Computed values

HSE predicts that a Si vacancy with added 3 H near the interface of HfO2/SiO2 on Si(001) (3.0 Å deep in Si, interface 1, top SiO2/Si(001) interface) (remark: one site in one model; not checked against measurements) has a binding energy (positive if bound) relative to 3 separate atoms of interstitial H 6.5 Å into the Si (Fermi level at the CBM of Si) of 5.84 eV.